First-principles data

Al2 Cu1 Ir1 in No. 67, r2SCAN structure, axes a < c < b
functional: r²SCAN
ρ₀λ product along a (constant mean free path approximation): 55.6 ×10⁻¹⁶ Ω m²
b-axis ρ₀λ figure of merit in the constant-mean-free-path approximation: 71.0 ×10⁻¹⁶ Ω m²
product of bulk resistivity and electron mean free path for current along c, with constant mean free path: 127 ×10⁻¹⁶ Ω m²
product of bulk resistivity and electron mean free path ρ_0λ (constant λ, conductivity averaged over directions): 75.1 ×10⁻¹⁶ Ω m²

AlCl₃ on the W-ended clean WC(0001) slab, coverage 1.14 per nm², intact
functional: r2SCAN+rVV10
remark: this method missed its lab check; counts from the monomer, though the vapour can be largely dimers; at best metastable, as a reacted form is lower in r2SCAN+rVV10
energy of adsorption, negative when adsorption is favorable: -2.63 eV